Computed values

[PBEsol] tetragonal CrCu8 (No. 139): elastic constant C13 = 140.4 GPa, elastic constant C33 = 197.4 GPa, elastic constant C44 = 89.86 GPa, largest local spin magnetic moment μ_spin = 3.172 μ_B, VRH Poisson's ratio = 0.342, aggregate compressional wave velocity VP = 5.139 km/s